DFT results

When the (10-10) surface plane of intermetallic Y3IrPd2Al3 [P-62m, No. 189] (12.1 Å thick film) is calculated with PBEsol, the density of electronic states g(E) within roughly 0.2 eV on either side of the Fermi level is 0.741 states/eV per atom.
When Al4As2BiGa8Sb9 [P3m1, No. 156] (middle impurity pair) is calculated with PBEsol, the pair interaction energy E_int (negative values indicate attraction) is -0.086 eV.